First-principles data

BiSSc2 (R-3m), Cl dopant on a S site, 1 in every 7 substituted by r²SCAN+rVV10 → ΔE_sub 1.37 eV
RuSn2 (I4/mcm), Ti substituting for Sn, 1 in 16 by r²SCAN+SOC (remark: doubtful: it includes the strain energy of another functional's geometry) → ΔE_sub -0.68 eV